cobalt–lead neutral-atom pair in isolation, vs. E_cm, classical scattering on the repulsive part of V(r), lowest state found / scalar-relativistic LDA (remark: not checked against measurements) / momentum-transfer cross section at 100 eV 4.66 Å² / momentum-transfer cross section at 300 eV 2.99 Å² / momentum-transfer cross section at 1000 eV 1.67 Å² / momentum-transfer cross section at 3000 eV 0.929 Å²
bare W(110) surface, isopropoxodimethylaluminium adsorbed on a full inhibitor layer of (dimethylamino)trimethylsilane (bound by SiMe3(NMe2) → SiC5H14N* + ½ H2; 2.0 per nm²), cell footprint 1.48 nm² / r2SCAN+rVV10 / closest approach of the molecule's Al to any inhibitor C atom 2.78 Å / height of the precursor's Al relative to the undisturbed layer's topmost non-H atom 1.8 Å / total Bader charge of the adsorbed molecule -0.01 e
4H-SiC, interstitial Al (Al_{i}) / r²SCAN / Al–C nearest-neighbour bond length for charge +1 1.84 Å
dissociation of adsorbed CH3C(CH3)NC into adsorbed CH3C(CH2)NC and H on Ni/Si-terminated NiSi(111) at a preadsorbed Si coverage of 13.0 nm⁻², 1.16 nm² of surface per periodic cell / harmonic transition-state theory on rev-vdW-DF2 (remark: this method missed its lab check on clean surfaces' barriers) / lg(k_fwd/s⁻¹) at 200 °C 4.6 / lg(k_fwd/s⁻¹) at 300 °C 5.9 / lg(k_fwd/s⁻¹) at 400 °C 6.8